| crystal | space group | functional | λ_dip (reflectance) [nm] | reflectivity at the dip wavelength [%] |
|---|---|---|---|---|
| LaAl4 | I4/mmm | r2SCAN | 520 | 56 |
| Ti4WRh3 | P4/mmm, No. 123 | r2SCAN | 420 | 47 |
| Sr3Fe2RuO9 | P-3m1, No. 164 | r2SCAN+U | 440 | 23 |
| YMgPd2 | Fm-3m, No. 225 | r2SCAN | 410 | 27 |
| Ti5Rh6Cu | Immm, No. 71 | r2SCAN | 570 | 50 |
| SmCuSi | P63/mmc, No. 194 | r2SCAN | 460 | 28 |
| Hf2ReRh | Fm-3m, No. 225 | r2SCAN | 460 | 43 |
| BaMg3In9 | C2/m, No. 12 | r2SCAN | 660 | 77 |
| Rh3InC | Pm-3m, No. 221 | r2SCAN | 520 | 48 |
| CaNbRh | P4/nmm | r2SCAN+rVV10 | 700 | 54 |
| Y4SbAsSe2 | P2/m | r2SCAN+rVV10 | 740 | 12 |
| Y2PI2 | P-3m1, No. 164 | r2SCAN+rVV10 | 740 | 11 |
| ScMg4 | I4/m, No. 87 | r2SCAN | 520 | 60 |
| ScNbFe2 | P4/mmm, No. 123 | r2SCAN | 510 | 50 |
| CaAgGa2Al2 | P-3m1, No. 164 | r2SCAN | 420 | 58 |
| La3Pt2 | R-3m, No. 166 | r2SCAN+rVV10 | 400 | 17 |